Compound & Case & Functional & Remark & Result \\
\hline
amorphous InGaZnO$_{4}$ with a low mass density of 5.24 g cm⁻³ & 24 Zn atoms, no defects, quench #8 & r2SCAN with semicore states & such values missed their lab check; a learned potential made the glass & average absolute nuclear quadrupole coupling constant C_Q of ⁶⁷Zn across all sites 27.1 MHz; mean absolute value of C_Q (e²qQ/h) for ⁶⁷Zn in the 22 ZnO4 polyhedra 24.5 MHz \\
amorphous In-Ga-Zn-O (In:Ga:Zn = 2:1:2) & 28 Zn atoms, no defects, quench #1 & r2SCAN & such values missed their lab check; a learned potential made the glass & average absolute nuclear quadrupole coupling constant C_Q of ⁶⁷Zn across all sites 24.0 MHz; mean absolute value of C_Q (e²qQ/h) for ⁶⁷Zn in the 21 ZnO4 polyhedra 22.6 MHz; mean absolute value of C_Q (e²qQ/h) for ⁶⁷Zn in the 6 ZnO5 polyhedra 23.4 MHz \\
amorphous In-Ga-Zn-O (In:Ga:Zn = 1:1:2) & 36 Zn atoms, no defects, quench #1 & r2SCAN with semicore states & such values missed their lab check; a learned potential made the glass & average absolute nuclear quadrupole coupling constant C_Q of ⁶⁷Zn across all sites 23.6 MHz; mean absolute value of C_Q (e²qQ/h) for ⁶⁷Zn in the 30 ZnO4 polyhedra 22.2 MHz; mean absolute value of C_Q (e²qQ/h) for ⁶⁷Zn in the 4 ZnO5 polyhedra 20.5 MHz \\
amorphous In-Ga-Zn-O (In:Ga:Zn = 2:1:1) & 18 Zn atoms, no defects, quench #2 & r2SCAN with semicore states & such values missed their lab check; a learned potential made the glass & average absolute nuclear quadrupole coupling constant C_Q of ⁶⁷Zn across all sites 25.1 MHz; mean absolute value of C_Q (e²qQ/h) for ⁶⁷Zn in the 13 ZnO4 polyhedra 23.9 MHz \\
amorphous In-Ga-Zn-O (In:Ga:Zn = 1:3:2) & 24 Zn atoms, no defects, quench #2 & LAK on r2SCAN geometries & such values missed their lab check; a learned potential made the glass & average absolute nuclear quadrupole coupling constant C_Q of ⁶⁷Zn across all sites 22.6 MHz; mean absolute value of C_Q (e²qQ/h) for ⁶⁷Zn in the 19 ZnO4 polyhedra 23.1 MHz; mean absolute value of C_Q (e²qQ/h) for ⁶⁷Zn in the 4 ZnO5 polyhedra 23.2 MHz \\
amorphous In-Ga-Zn-O (In:Ga:Zn = 2:2:1) & defects: none & LAK on r2SCAN geometries & such values missed their lab check; a learned potential made the glass & mean size of the quadrupole coupling C_Q of ⁶⁷Zn (highest of 8 quenched samples) 25.0 MHz; scatter (1σ) of the mean size of the quadrupole coupling C_Q of ⁶⁷Zn (over 8 quenched samples) 2.4 MHz; mean size of the quadrupole coupling C_Q of ⁷¹Ga (mean over 8 quenched samples) 16.2 MHz; mean size of the quadrupole coupling C_Q of ⁷¹Ga (lowest of 8 quenched samples) 15.0 MHz; mean size of the quadrupole coupling C_Q of ⁷¹Ga (highest of 8 quenched samples) 17.1 MHz; scatter (1σ) of the mean size of the quadrupole coupling C_Q of ⁷¹Ga (over 8 quenched samples) 0.7 MHz \\
amorphous In-Ga-Zn-O (In:Ga:Zn = 2:3:1) & 12 Zn atoms, no defects, quench #2 & r2SCAN & such values missed their lab check; a learned potential made the glass & average absolute nuclear quadrupole coupling constant C_Q of ⁶⁷Zn across all sites 21.7 MHz; mean absolute value of C_Q (e²qQ/h) for ⁶⁷Zn in the 9 ZnO4 polyhedra 20.3 MHz; mean absolute value of C_Q (e²qQ/h) for ⁶⁷Zn in the 3 ZnO5 polyhedra 25.8 MHz \\
amorphous In-Ga-Zn-O (In:Ga:Zn = 4:1:1) & defects: none & HSE06 on r2SCAN geometries & such values missed their lab check; a learned potential made the glass & mean size of the quadrupole coupling C_Q of ⁶⁷Zn (highest of 4 quenched samples) 30.9 MHz; scatter (1σ) of the mean size of the quadrupole coupling C_Q of ⁶⁷Zn (over 4 quenched samples) 4.2 MHz; mean size of the quadrupole coupling C_Q of ⁷¹Ga (mean over 4 quenched samples) 16.4 MHz; mean size of the quadrupole coupling C_Q of ⁷¹Ga (lowest of 4 quenched samples) 14.1 MHz; mean size of the quadrupole coupling C_Q of ⁷¹Ga (highest of 4 quenched samples) 18.1 MHz; scatter (1σ) of the mean size of the quadrupole coupling C_Q of ⁷¹Ga (over 4 quenched samples) 1.7 MHz \\
amorphous In-Ga-Zn-O (In:Ga:Zn = 1:3:6) & 42 Zn atoms, no defects, quench #1 & r2SCAN & such values missed their lab check; a learned potential made the glass & average absolute nuclear quadrupole coupling constant C_Q of ⁶⁷Zn across all sites 22.4 MHz; mean absolute value of C_Q (e²qQ/h) for ⁶⁷Zn in the 30 ZnO4 polyhedra 22.0 MHz; mean absolute value of C_Q (e²qQ/h) for ⁶⁷Zn in the 10 ZnO5 polyhedra 17.9 MHz \\
amorphous In-Ga-Zn-O (In:Ga:Zn = 3:1:2) & 24 Zn atoms, no defects, quench #6 & LAK on r2SCAN geometries & such values missed their lab check; a learned potential made the glass & average absolute nuclear quadrupole coupling constant C_Q of ⁶⁷Zn across all sites 18.4 MHz; mean absolute value of C_Q (e²qQ/h) for ⁶⁷Zn in the 15 ZnO4 polyhedra 20.9 MHz; mean absolute value of C_Q (e²qQ/h) for ⁶⁷Zn in the 7 ZnO5 polyhedra 13.9 MHz \\
amorphous In-Ga-Zn oxide (In:Ga:Zn = 4:2:3) & 24 Zn atoms, defect-free, quenched sample 3 & r2SCAN & such values missed their lab check; a learned potential made the glass & average absolute nuclear quadrupole coupling constant C_Q of ⁶⁷Zn across all sites 23.9 MHz; mean absolute value of C_Q (e²qQ/h) for ⁶⁷Zn in the 19 ZnO4 polyhedra 21.4 MHz; mean absolute value of C_Q (e²qQ/h) for ⁶⁷Zn in the 3 ZnO5 polyhedra 21.8 MHz \\